DFT results

According to optB88-vdW, a substitutional B impurity at the Si site (B_{Si}) (site 10 of 10) in monoclinic ordered Sn0.375Si0.625 [Pm] (5% B) has a calculated ε(lowest unoccupied) − ε(highest occupied) of 0.000 eV.
At the DFT-LDA level, a neutral C interstitial (C_{i}) in trigonal BiTe [P-3m1] (36-atom cell) (remark: doubtful: the moment doesn't fit the electron count, so bands are partly filled on this k-mesh) shows a calculated ε(lowest unoccupied) − ε(highest occupied) of 0.000 eV.
At the revPBE level, As substituting for Ge (site 1 of 2) in Si3Ge2Sn [P3m1] (25% As) shows a calculated ε(lowest unoccupied) − ε(highest occupied) of 0.000 eV.
At the r2SCAN+D4 level, a neutral Ga vacancy (site 1 of 3) in In2Ga3AlN6 [P3m1] (36-atom cell) (remark: doubtful: the moment doesn't fit the electron count, so bands are partly filled on this k-mesh) shows a calculated ε(lowest unoccupied) − ε(highest occupied) of 0.000 eV.
At the PBEsol+SOC level, a substitutional Zr impurity at the Y site (Zr_{Y}) in rock salt YN (25% Zr) shows a calculated ε(lowest unoccupied) − ε(highest occupied) of 0.000 eV.
At the HSE06 hybrid DFT level, Cu substituting for Mg in H4MgZnO4 [C2/m] (1 in 4) shows a calculated ε(lowest unoccupied) − ε(highest occupied) of 4.170 eV, a net μ_spin per cell of 1 μB and a maximum site-projected spin moment of 0.775 μB.
At the LAK level, a neutral S vacancy (V_{S}) in tetragonal ZrSiS [P4/nmm] (24-atom cell) shows a calculated ε(lowest unoccupied) − ε(highest occupied) of 0.000 eV.
At the DFT (PBE) level, a neutral Tl vacancy (V_{Tl}) in antiperovskite Ti3TlN (35-atom cell) shows a calculated ε(lowest unoccupied) − ε(highest occupied) of 0.000 eV.
At the HSE06 hybrid DFT level, a substitutional Si impurity at the Ga site (Si_{Ga}) (site 5 of 8) in trigonal ordered GaSe0.625S0.375 [P3m1] (12.5% Si) shows a calculated ε(lowest unoccupied) − ε(highest occupied) of 0.000 eV.
According to DFT (PBEsol), Ti substituting for Ga (site 3 of 6) in Ga3AsSb2 [Pm] (1 in 12) (remark: doubtful: the moment doesn't fit the electron count, so bands are partly filled on this k-mesh) has a calculated ε(lowest unoccupied) − ε(highest occupied) of 0.000 eV.
According to PBE+D3, a substitutional Si impurity at the P site (Si_{P}) (site 9 of 10) in triclinic Ga10AlInP10As2 [P1] (1 in 10) has a calculated ε(lowest unoccupied) − ε(highest occupied) of 0.000 eV.
At the HSE06@PBE level, a neutral Br vacancy (V_{Br}) (next to 1 Sb) in trigonal Cs3BiSbBr9 [P3m1] (28-atom cell) shows a calculated ε(lowest unoccupied) − ε(highest occupied) of 1.270 eV, a net μ_spin per cell of 1 μB and a maximum site-projected spin moment of 0.297 μB.
According to r2SCAN meta-GGA, Ge substituting for Si (site 6 of 7) in SnSi5 [Fmm2] (1 in 30) (remark: doubtful) has a calculated ε(lowest unoccupied) − ε(highest occupied) of 0.335 eV.
At the DFT-LDA level, a neutral Te-on-W antisite defect (Te_{W}) (site 2 of 3) in monoclinic ordered WSe1.5Te0.5 [Cm] (24-atom cell) shows a calculated ε(lowest unoccupied) − ε(highest occupied) of 0.000 eV.
At the LDA (VWN) level, a substitutional Bi impurity at the Te site (Bi_{Te}) (next to 3 Mo) in hexagonal ordered W0.5Mo0.5Te2 [P-6m2] (25% Bi) shows a calculated ε(lowest unoccupied) − ε(highest occupied) of 0.000 eV.
At the LAK level, Si substituting for Ga (site 1 of 4) in Ga4As3Sb [R3m] (25% Si) shows a calculated ε(lowest unoccupied) − ε(highest occupied) of 0.000 eV.
At the PBE0@PBE level, a substitutional C impurity at the N site (C_{N}) (next to 3 Si) in rhombohedral Zr3Si3N8 [R3] (1 in 16) shows a calculated ε(lowest unoccupied) − ε(highest occupied) of 2.709 eV, a net μ_spin per cell of 1 μB and a maximum site-projected spin moment of 0.221 μB.
According to DFT-LDA, rhombohedral ordered Ge0.75Si0.25 [R3m] has a calculated ε(lowest unoccupied) − ε(highest occupied) of 0.136 eV and a calculated largest gap near EF of 0.428 eV.
According to r2SCAN+rVV10, As substituting for S (site 3 of 3) in Mo4S3Te5 [Cm] (8.33% As) has a calculated ε(lowest unoccupied) − ε(highest occupied) of 0.000 eV.
According to DFT (PBEsol), a substitutional Ga impurity at the Cd site (Ga_{Cd}) in monoclinic CdHg2Te3 [Cm] (1 in 5) has a calculated ε(lowest unoccupied) − ε(highest occupied) of 0.000 eV.
According to optB88-vdW, Si substituting for N (site 3 of 4) in In3AlN4 [Cm] (1 in 16) has a calculated ε(lowest unoccupied) − ε(highest occupied) of 0.000 eV.
At the DFT (PBE) level, a neutral As interstitial in Ga2AsSb [P3m1] (36-atom cell) shows a calculated ε(lowest unoccupied) − ε(highest occupied) of 0.000 eV.
At the DFT (PBEsol) level, a substitutional P impurity (P_{Ge}) in trigonal Ge [P-3m1] (under -2% of biaxial strain in the (0001) plane, 1 in 36) shows a calculated ε(lowest unoccupied) − ε(highest occupied) of 0.000 eV.
According to LAK, a neutral Sb-on-Bi antisite defect (Sb_{Bi}) in rhombohedral Ge2BiSbS5 [R3m] (36-atom cell) has a calculated ε(lowest unoccupied) − ε(highest occupied) of 0.157 eV.